Task: estimate the HSE06 hybrid DFT result for a thin (001)-oriented layer of Ir6NiGa5 (parent-cubic {110} orientation, thickness of about 13 Å, with replacement of the outermost gallium by aluminum).
Answer: calculated band gap 0.00 eV

Task: estimate the TASK result for a two-dimensional crystal of HfZrTiTe6 in Cm, no. 8 (1L).
Answer: calculated band gap 0.00 eV

Task: estimate the HSE06 hybrid DFT result for the Hf2Ti3Ge4 (010) surface in P21/c, no. 14 (13.7 Å thick layer).
Answer: calculated band gap 0.00 eV

Task: estimate the HSE06 hybrid DFT result for Na2InGaS4 in I-4.
Answer: calculated band gap 3.43 eV

Q: What does HSE06 hybrid DFT give for MgHgZn2S4 in Cm, no. 8?
A: The calculated band gap is 2.44 eV.

Task: estimate the HSE06 hybrid DFT result for the LaYPd2In4 (010) surface in Amm2, no. 38 (9.1 Å thick layer).
Answer: calculated band gap 0.00 eV

Task: estimate the r2SCAN meta-GGA result for the (100) surface of Sr2ZnWO6 in I4/m (8.3 Å film).
Answer: calculated band gap 2.57 eV

Task: estimate the OFR2 result for Hf2Ti2N3 in C2/m, no. 12.
Answer: calculated band gap 0.00 eV

Q: What does sX-LDA give for the LiCaGaF6 (11-20) surface in P312, no. 149 (7.6 Å thick layer)?
A: The calculated band gap is 7.55 eV.

Q: What does GW (G0W0@r2SCAN) give for scheelite-type barium molybdate in I41/a, no. 88?
A: The calculated band gap is 6.65 eV.
In the lab, it shows an optical gap of 4.47 eV (scheelite, powder, ball-milled 30 min at 850 rpm, crystallite size 27 nm, UV-Vis absorption).

Q: What does DFT (PBEsol) give for the (100) surface of Au2In2Bi in Cmc21 (8.6 Å film)?
A: The calculated band gap is 0.00 eV.

Task: estimate the r2SCAN meta-GGA result for Ga5AlN3Sb3 in Cm, no. 8 (remark: doubtful: the gap is so narrow that the bands may be crossed or inverted).
Answer: calculated band gap 0.12 eV

Q: What does HSE06 hybrid DFT give for the HfCoSi (100) surface in I4/mmm, no. 139 (5.5 Å thick layer)?
A: The calculated band gap is 0.00 eV.

Q: What does r2SCAN meta-GGA give for Cu3SbS4 in Pmn21?
A: The calculated band gap is 0.00 eV.
Experiment gives Cu3SbS4 (famatinite, I-42m) a band gap of 0.74 eV (298 K).

Task: estimate the r2SCAN meta-GGA result for the In2AuCoSb2 (11-20) surface in R-3m, no. 166 (6.7 Å thick layer).
Answer: calculated band gap 0.00 eV

Task: estimate the HISS result for the K2TeBr4I2 (001) surface in C2/m, no. 12 (12.9 Å thick layer).
Answer: calculated band gap 2.93 eV

Q: What does r2SCAN meta-GGA give for the (001) surface of Au6In3Sb2 in P21/c (9.8 Å film)?
A: The calculated band gap is 0.00 eV.

Q: What does HSE03+SOC give for a thin (001)-oriented layer of TiZnBi (thickness ≈ 14 Å, indexed as {001} in the underlying tetragonal cell, Sn substituted for the outermost Bi)?
A: The calculated band gap is 0.00 eV.

Q: What does r2SCAN meta-GGA give for the HfZrAuAg (110) surface in P4mm, no. 99 (9.8 Å thick layer)?
A: The calculated band gap is 0.00 eV.

Q: What does HSE06 hybrid DFT give for the CaPtAl (100) surface in P4/nmm, no. 129 (10.5 Å thick layer)?
A: The calculated band gap is 0.00 eV.

Task: estimate the HSE06+D3(BJ) result for a two-dimensional crystal of IrNi3Se8 in P-3m1, no. 164 (2 layers thick).
Answer: calculated band gap 0.00 eV

Task: estimate the HSE06 hybrid DFT result for the LuBiO2 (11-20) surface in R-3m, no. 166 (3.4 Å thick layer).
Answer: calculated band gap 0.44 eV

Q: What does DFT (PBEsol) give for the (11-20) surface of Cs3Rb3Bi2 in P3m1 (6.4 Å film) (remark: doubtful: the gap is so narrow that the bands may be crossed or inverted)?
A: The calculated band gap is 0.11 eV.

Task: estimate the HSE06 hybrid DFT result for the Ta4Nb (001) surface in I4/m, no. 87 (9.8 Å thick layer).
Answer: calculated band gap 0.00 eV